Simulation summary

- orthorhombic hafnium disilicide (HfSi2) (Cmcm), cleavage fracture on (010) planes, C49 structure, axes c < a < b, cut between atomic planes 1.55 Å apart, with Si outermost on both sides: r²SCAN+rVV10 on r²SCAN geometries (remark: not checked against measurements) relaxed work of separation W_sep in the 1×1 surface cell (both surfaces combined) 4.16 J/m2, unrelaxed cleavage energy (total for both faces) 4.28 J/m2, peak cohesive stress in unrelaxed cleavage, approximated by the stress at r2SCAN's peak-stress opening 29.7 GPa
- cubic gold (Au) (Fm-3m), cleavage fracture on (100) planes, cut across the 2.06 Å interlayer gap: r²SCAN+rVV10 on r²SCAN geometries (remark: not checked against measurements) relaxed work of separation W_sep in the 1×1 surface cell (both surfaces combined) 2.75 J/m2, unrelaxed cleavage energy (total for both faces) 2.78 J/m2, peak cohesive stress in unrelaxed cleavage, approximated by the stress at r2SCAN's peak-stress opening 16.9 GPa
- cubic boron nitride (BN) (F-43m), cleavage fracture on (110) planes, both surfaces B–N terminated, initial interplanar distance 1.28 Å at the cleavage plane: PBEsol on rescaled r²SCAN geometries (remark: not checked against measurements) relaxed work of separation W_sep in the 1×1 surface cell (both surfaces combined) 6.29 J/m2, unrelaxed cleavage energy (total for both faces) 9.92 J/m2, peak cohesive stress in unrelaxed cleavage, approximated by the stress at r2SCAN's peak-stress opening 91.5 GPa
- orthorhombic titanium disilicide (TiSi2) (Fddd), cleavage fracture on (101) planes, C54 cell with b < a < c, bulk interplanar distance d = 1.03 Å at the cut, Si top layer on both cleavage surfaces: r²SCAN+rVV10 on r²SCAN geometries (remark: not checked against measurements) relaxed work of separation W_sep in the 1×1 surface cell (both surfaces combined) 4.48 J/m2, unrelaxed cleavage energy (total for both faces) 4.75 J/m2, peak cohesive stress in unrelaxed cleavage, approximated by the stress at r2SCAN's peak-stress opening 32.7 GPa
- cubic copper (Cu) (Fm-3m), decohesion at a (111) layer of arsenic atoms substituting for copper, Γ_As = 4.52 nm⁻² (1 per 4 primitive 2D cells), cell charge q = 0, cleaved between atomic planes spaced by 2.06 Å: r²SCAN+rVV10 on r²SCAN geometries (remark: not checked against measurements) ideal work of separation to form two relaxed surfaces 2.81 J/m2
- rhombohedral bismuth (Bi) (R-3m), cleavage fracture on (0001) planes, A7 structure, cleaved between atomic layers separated by 2.53 Å: PBEsol on rescaled r²SCAN geometries (remark: not checked against measurements) relaxed work of separation W_sep in the 1×1 surface cell (both surfaces combined) 0.547 J/m2, unrelaxed cleavage energy (total for both faces) 0.545 J/m2, peak cohesive stress in unrelaxed cleavage, approximated by the stress at r2SCAN's peak-stress opening 3.10 GPa
- cubic lithium fluoride (LiF) (Fm-3m), cleavage fracture on (100) planes, both surfaces Li–F terminated, initial interplanar distance 1.99 Å at the cleavage plane: PBEsol on rescaled r²SCAN geometries (remark: not checked against measurements) relaxed work of separation W_sep in the 1×1 surface cell (both surfaces combined) 0.717 J/m2, unrelaxed cleavage energy (total for both faces) 0.757 J/m2, peak cohesive stress in unrelaxed cleavage, approximated by the stress at r2SCAN's peak-stress opening 7.48 GPa
- cubic silicon (Si) (Fd-3m), cleavage fracture on (110) planes, cut across the 1.92 Å interlayer gap: r²SCAN+rVV10 on r²SCAN geometries (remark: not checked against measurements) relaxed work of separation W_sep in the 1×1 surface cell (both surfaces combined) 3.73 J/m2, unrelaxed cleavage energy (total for both faces) 4.17 J/m2, peak cohesive stress in unrelaxed cleavage, approximated by the stress at r2SCAN's peak-stress opening 26.1 GPa
- TiC (Fm-3m), cleavage on the (311) plane, cut between atomic planes 0.65 Å apart, with C outermost on one side and Ti on the other: RPBE on rescaled r²SCAN geometries (remark: not checked against measurements; may depend on the slab's thickness) relaxed work of separation W_sep in the 1×1 surface cell (both surfaces combined) 5.18 J/m2
- cubic sodium chloride (NaCl) (Fm-3m), cleavage fracture on (110) planes, 5.60 Å × 7.92 Å simulation cell, separated along a stepped cut: HSE06 on r²SCAN geometries (remark: not checked against measurements) relaxed work of separation W_sep for the lowest-energy structure found with r2SCAN (both surfaces combined) 0.510 J/m2
- tetragonal magnesium fluoride (MgF2) (P4_2/mnm), cleavage fracture on (100) planes, rutile phase, fluorine termination on both faces, cut through a 0.49 Å interlayer gap: r²SCAN+rVV10 on r²SCAN geometries (remark: not checked against measurements) relaxed work of separation W_sep in the 1×1 surface cell (both surfaces combined) 2.06 J/m2, unrelaxed cleavage energy (total for both faces) 2.48 J/m2, peak cohesive stress in unrelaxed cleavage, approximated by the stress at r2SCAN's peak-stress opening 17.7 GPa
- cubic aluminum (Al) (Fm-3m), decohesion at a (111) layer of gallium atoms substituting for aluminum, Γ_Ga = 3.63 nm⁻² (1 per 4 primitive 2D cells), cell charge q = 0, cleaved between atomic planes spaced by 2.30 Å: r²SCAN+rVV10 on r²SCAN geometries (remark: not checked against measurements) ideal work of separation to form two relaxed surfaces 2.06 J/m2
- cubic zinc sulfide (ZnS) (F-43m), cleavage fracture on (111) planes, interlayer spacing 2.34 Å at the cut, Zn termination on one face and S on the other: r2SCAN (remark: not checked against measurements; may depend on the slab's thickness) relaxed work of separation W_sep in the 1×1 surface cell (both surfaces combined) 3.17 J/m2, unrelaxed cleavage energy (total for both faces) 3.25 J/m2, unrelaxed cleavage energy per broken bond 2.56 eV
- hexagonal tungsten carbide (WC) (P-6m2), cleavage fracture on (0001) planes, isostructural with WC, split between atomic planes initially 1.42 Å apart, exposing C on one face and W on the opposite face: RPBE on rescaled r²SCAN geometries (remark: not checked against measurements) relaxed work of separation W_sep in the 1×1 surface cell (both surfaces combined) 8.79 J/m2, unrelaxed cleavage energy (total for both faces) 10.95 J/m2, peak cohesive stress in unrelaxed cleavage, approximated by the stress at r2SCAN's peak-stress opening 89.5 GPa
- cubic magnesium oxide (MgO) (Fm-3m), cleavage fracture on (100) planes, both surfaces Mg–O terminated, initial interplanar distance 2.10 Å at the cleavage plane: HSE06 on r²SCAN geometries (remark: not checked against measurements) relaxed work of separation W_sep in the 1×1 surface cell (both surfaces combined) 1.974 J/m2
- tetragonal niobium trialuminide (NbAl3) (I4/mmm), cleavage fracture on (110) planes, D022 structure, cut between atomic planes 1.35 Å apart, with Al outermost on one side and Nb and Al on the other: r²SCAN+rVV10 on r²SCAN geometries (remark: not checked against measurements; r2SCAN probably overstates the clean faces' magnetism) relaxed work of separation W_sep in the 1×1 surface cell (both surfaces combined) 4.32 J/m2, unrelaxed cleavage energy (total for both faces) 4.92 J/m2, peak cohesive stress in unrelaxed cleavage, approximated by the stress at r2SCAN's peak-stress opening 32.7 GPa
- hexagonal beryllium (Be) (P6_3/mmc), cleavage fracture on (01-12) planes, interlayer spacing 0.44 Å at the cleavage plane, 2.26 Å × 10.60 Å reconstruction cell: RPBE on rescaled r²SCAN geometries (remark: not checked against measurements) relaxed work of separation W_sep for the lowest-energy structure found with r2SCAN (both surfaces combined) 3.99 J/m2
- the C54 TiSi2(001) / about 5 Å of melt-quenched TaN / C54 TiSi2(001) junction, the lowest in energy of 3 small samples, listed from the bottom up, close-packed rows parallel, with a the shortest axis and c the longest: RPBE (remark: the same calculation in r2SCAN missed its lab check; a learned potential made the glass; the film is partly ordered; the film has reacted with the leads; the parted faces rebuild) W_sep (relaxed) at the weakest rigid cut 2.50 J/m2
- tetragonal tantalum trialuminide (TaAl3) (I4/mmm), cleavage fracture on (001) planes, D022 structure, cut between atomic planes 2.12 Å apart, with Al outermost on one side and Ta and Al on the other: PBEsol on rescaled r²SCAN geometries (remark: not checked against measurements) relaxed work of separation W_sep in the 1×1 surface cell (both surfaces combined) 4.41 J/m2, unrelaxed cleavage energy (total for both faces) 4.63 J/m2, peak cohesive stress in unrelaxed cleavage, approximated by the stress at r2SCAN's peak-stress opening 29.7 GPa
- hexagonal ruthenium (Ru) (P6_3/mmc), decohesion at a (0001) layer of copper atoms substituting for ruthenium, Γ_Cu = 3.95 nm⁻² (1 per 4 primitive 2D cells), cell charge q = 0, cleaved between atomic planes spaced by 2.13 Å: PBEsol on rescaled r²SCAN geometries (remark: not checked against measurements) ideal work of separation to form two relaxed surfaces 5.46 J/m2
- cubic rhodium (Rh) (Fm-3m), (111) cleavage through a layer of interstitial H, Γ_H = 4.0 nm⁻² (1 per 4 primitive 2D cells), cell charge q = 0, cleaved between atomic planes spaced by 2.19 Å: r²SCAN+rVV10 on r²SCAN geometries (remark: not checked against measurements) ideal work of separation to form two relaxed surfaces 4.76 J/m2
- cubic rhodium aluminide (RhAl) (Pm-3m), cleavage fracture on (100) planes, interlayer spacing 1.49 Å at the cut, Al termination on one face and Rh on the other: r²SCAN+rVV10 on r²SCAN geometries (remark: not checked against measurements; r2SCAN probably overstates the clean faces' magnetism) relaxed work of separation W_sep in the 1×1 surface cell (both surfaces combined) 6.54 J/m2, unrelaxed cleavage energy (total for both faces) 6.91 J/m2, peak cohesive stress in unrelaxed cleavage, approximated by the stress at r2SCAN's peak-stress opening 35.5 GPa
- cubic cobalt aluminide (CoAl) (Pm-3m), cleavage fracture on (111) planes, interlayer spacing 0.81 Å at the cut, Al termination on one face and Co on the other: r2SCAN (remark: not checked against measurements; r2SCAN probably overstates the clean faces' magnetism) relaxed work of separation W_sep in the 1×1 surface cell (both surfaces combined) 5.59 J/m2, unrelaxed cleavage energy (total for both faces) 5.76 J/m2, critical cleavage stress σ_c for rigid separation 35.2 GPa, opening displacement at peak traction 0.6 Å, unrelaxed cleavage energy per broken bond 0.41 eV
- tetragonal molybdenum disilicide (MoSi2) (I4/mmm), cleavage fracture on (112) planes, C11b-type structure, split across a 0.67 Å interlayer gap, exposing silicon on each face: PBEsol on rescaled r²SCAN geometries (remark: not checked against measurements) relaxed work of separation W_sep in the 1×1 surface cell (both surfaces combined) 5.55 J/m2, unrelaxed cleavage energy (total for both faces) 6.02 J/m2, peak cohesive stress in unrelaxed cleavage, approximated by the stress at r2SCAN's peak-stress opening 44.1 GPa
- cubic gallium arsenide (GaAs) (F-43m), cleavage fracture on (110) planes, both surfaces Ga–As terminated, initial interplanar distance 2.00 Å at the cleavage plane: PBEsol on rescaled r²SCAN geometries (remark: not checked against measurements) relaxed work of separation W_sep in the 1×1 surface cell (both surfaces combined) 1.388 J/m2, unrelaxed cleavage energy (total for both faces) 2.40 J/m2, peak cohesive stress in unrelaxed cleavage, approximated by the stress at r2SCAN's peak-stress opening 15.9 GPa
- Co (P63/mmc), cleavage through a sheet of interstitial H in the (0001) plane, 4.78 H per nm² or 1 per 4 primitive cells of the plane, neutral cell, cut between atomic planes 1.98 Å apart: RPBE on rescaled PBEsol geometries (remark: not checked against measurements) ideal work of separation to form two relaxed surfaces 3.33 J/m2
- tetragonal titanium dioxide (TiO2) (P4_2/mnm), cleavage fracture on (110) planes, rutile phase, oxygen termination on both faces, cut through a 0.71 Å interlayer gap: HSE06 on r²SCAN geometries (remark: not checked against measurements; may depend on the slab's thickness) relaxed work of separation W_sep in the 1×1 surface cell (both surfaces combined) 1.324 J/m2
- tetragonal diplatinum silicide (Pt2Si) (I4/mmm), cleavage fracture on (101) planes, cut between atomic planes 1.64 Å apart, with Pt outermost on both sides: PBEsol on rescaled r²SCAN geometries (remark: not checked against measurements) relaxed work of separation W_sep in the 1×1 surface cell (both surfaces combined) 3.04 J/m2, unrelaxed cleavage energy (total for both faces) 3.53 J/m2, peak cohesive stress in unrelaxed cleavage, approximated by the stress at r2SCAN's peak-stress opening 26.3 GPa
- Mo (Im-3m), cleavage on the (100) plane, cut between atomic planes 1.58 Å apart, reconstructed in a cell of 4.46 × 4.46 Å: RPBE on rescaled r²SCAN geometries (remark: not checked against measurements; may be of another magnetic state) relaxed work of separation W_sep for the lowest-energy structure found with r2SCAN (both surfaces combined) 5.98 J/m2
- cubic silver (Ag) (Fm-3m), decohesion at a (111) layer of copper atoms substituting for silver, Γ_Cu = 3.42 nm⁻² (1 per 4 primitive 2D cells), cell charge q = 0, cleaved between atomic planes spaced by 2.37 Å: RPBE on rescaled r²SCAN geometries (remark: not checked against measurements) ideal work of separation to form two relaxed surfaces 1.216 J/m2
- PbS (Fm-3m), cleavage on the (100) plane, cut between atomic planes 2.99 Å apart, with Pb and S outermost on both sides: r²SCAN+rVV10 on r²SCAN geometries (remark: not checked against measurements; may depend on the slab's thickness) relaxed work of separation W_sep in the 1×1 surface cell (both surfaces combined) 0.747 J/m2
- cubic platinum (Pt) (Fm-3m), (111) cleavage through a layer of interstitial H, Γ_H = 3.72 nm⁻² (1 per 4 primitive 2D cells), cell charge q = 0, cleaved between atomic planes spaced by 2.27 Å: RPBE on rescaled r²SCAN geometries (remark: not checked against measurements) ideal work of separation to form two relaxed surfaces 1.986 J/m2